compound, space group, case, functional, remark, result
anatase TiO2, I41/amd, "N on O's site next to interstitial H, charge 0, Cs symmetry, atom: the defect's H, with 1 N as neighbours", DFT (r2SCAN), -, highest single-atom vibrational wavenumber with all other atoms frozen 3261 cm^-1; middle principal Einstein frequency of the atom with the rest of the lattice held fixed 891 cm^-1; lowest vibrational wavenumber from the single-atom partial Hessian (all other atoms frozen) 670 cm^-1
quartz (SiO2), No. 154, "O_i–O_i complex, charge 0, C1 symmetry, atom: one of the defect's two O, with 1 O as neighbours", DFT (r2SCAN), -, highest single-atom vibrational wavenumber with all other atoms frozen 1152 cm^-1; middle principal Einstein frequency of the atom with the rest of the lattice held fixed 349 cm^-1; lowest vibrational wavenumber from the single-atom partial Hessian (all other atoms frozen) 127 cm^-1
wurtzite AlN, -, "N_i–H_i complex, charge -2, Cs symmetry, atom: the defect's N, with 1 N and 3 Al as neighbours", DFT (r2SCAN), -, highest single-atom vibrational wavenumber with all other atoms frozen 849 cm^-1; middle principal Einstein frequency of the atom with the rest of the lattice held fixed 591 cm^-1; lowest vibrational wavenumber from the single-atom partial Hessian (all other atoms frozen) 561 cm^-1
c-Si, -, "N_i–Sn_Si complex, charge +1, Cs symmetry, atom: the defect's N, with 3 Si as neighbours", DFT (r2SCAN), the structure may be metastable in r2SCAN, highest single-atom vibrational wavenumber with all other atoms frozen 843 cm^-1; middle principal Einstein frequency of the atom with the rest of the lattice held fixed 692 cm^-1; lowest vibrational wavenumber from the single-atom partial Hessian (all other atoms frozen) 264 cm^-1
2H-WSe2, -, "V_W–O_Se complex, 2H polytype, at the measured lattice, charge 0, Cs symmetry, atom: the defect's O, with 2 W as neighbours", DFT (r2SCAN), the ground state's spin is unsure, highest single-atom vibrational wavenumber with all other atoms frozen 584 cm^-1; middle principal Einstein frequency of the atom with the rest of the lattice held fixed 441 cm^-1; lowest vibrational wavenumber from the single-atom partial Hessian (all other atoms frozen) 305 cm^-1
Ga1 In1 O4 Zn1, No. 10, "V_In–N_O complex, Ga and Zn ordered in rows, charge +4, C1 symmetry, atom: the defect's N, with 3 O as neighbours", DFT (r2SCAN), the structure may be metastable in r2SCAN, highest single-atom vibrational wavenumber with all other atoms frozen 1277 cm^-1; middle principal Einstein frequency of the atom with the rest of the lattice held fixed 1058 cm^-1; lowest vibrational wavenumber from the single-atom partial Hessian (all other atoms frozen) 683 cm^-1
m-HfO2, -, "O_i–H_i complex, charge -1, C1 symmetry, atom: the defect's H, with 1 O and 2 Hf as neighbours", DFT (r2SCAN), -, highest single-atom vibrational wavenumber with all other atoms frozen 3546 cm^-1; middle principal Einstein frequency of the atom with the rest of the lattice held fixed 1004 cm^-1; lowest vibrational wavenumber from the single-atom partial Hessian (all other atoms frozen) 808 cm^-1
beta-Ga2O3, -, "N_O defect, charge +2, at a 3-fold site of O, C1 symmetry, atom: the defect's N, with 1 O and 2 Ga as neighbours", DFT (r2SCAN), -, highest single-atom vibrational wavenumber with all other atoms frozen 839 cm^-1; middle principal Einstein frequency of the atom with the rest of the lattice held fixed 653 cm^-1; lowest vibrational wavenumber from the single-atom partial Hessian (all other atoms frozen) 365 cm^-1
4H-SiC, -, "N_C–B_Si complex, 4H polytype, charge 0, C3v symmetry, atom: the defect's B, with 3 C as neighbours", RPBE at r2SCAN's lattice, -, highest single-atom vibrational wavenumber with all other atoms frozen 739 cm^-1
sinoite (Si2N2O), -, "C_N defect, charge +1, C1 symmetry, atom: the defect's C, with 3 Si as neighbours", RPBE at r2SCAN's lattice, -, highest single-atom vibrational wavenumber with all other atoms frozen 862 cm^-1
C, Fd-3m, "B on C's site next to Ge on C's site, charge +1, C3v symmetry, atom: the defect's B, with 3 C and 1 Ge as neighbours", RPBE at r2SCAN's lattice, -, highest single-atom vibrational wavenumber with all other atoms frozen 1028 cm^-1
h-BN, No. 194, "C_N–C_B complex, at the measured lattice, charge +1, C2v symmetry, atom: the defect's C nearest to N, with 2 N and 1 C as neighbours", DFT (PBEsol), -, highest single-atom vibrational wavenumber with all other atoms frozen 1158 cm^-1
sapphire (Al2O3), -, "Si_Al defect, charge +1, C3 symmetry, atom: the defect's Si, with 6 O as neighbours", DFT (r2SCAN), -, highest single-atom vibrational wavenumber with all other atoms frozen 529 cm^-1; middle principal Einstein frequency of the atom with the rest of the lattice held fixed 528 cm^-1; lowest vibrational wavenumber from the single-atom partial Hessian (all other atoms frozen) 505 cm^-1
monoclinic ZrO2, No. 14, "Y_Zr–Cl_O complex, charge +4, at a 3-fold site of O, C1 symmetry, atom: the defect's Cl, with 4 O, 3 Zr and 1 Y as neighbours", DFT (r2SCAN), the structure may be metastable in r2SCAN; may depend on the cell's size and k-points, highest single-atom vibrational wavenumber with all other atoms frozen 465 cm^-1; middle principal Einstein frequency of the atom with the rest of the lattice held fixed 356 cm^-1; lowest vibrational wavenumber from the single-atom partial Hessian (all other atoms frozen) 333 cm^-1
cubic In2O3, -, "O_i defect, charge +2, C1 symmetry, atom: the defect's O, with 2 O and 1 In as neighbours", DFT (r2SCAN), -, highest single-atom vibrational wavenumber with all other atoms frozen 732 cm^-1; middle principal Einstein frequency of the atom with the rest of the lattice held fixed 595 cm^-1; lowest vibrational wavenumber from the single-atom partial Hessian (all other atoms frozen) 253 cm^-1
hexagonal GaN, -, "H_i–As_N complex, charge -1, Cs symmetry, atom: the defect's H, with 3 Ga as neighbours", DFT (r2SCAN), -, highest single-atom vibrational wavenumber with all other atoms frozen 1858 cm^-1; middle principal Einstein frequency of the atom with the rest of the lattice held fixed 1324 cm^-1; lowest vibrational wavenumber from the single-atom partial Hessian (all other atoms frozen) 1182 cm^-1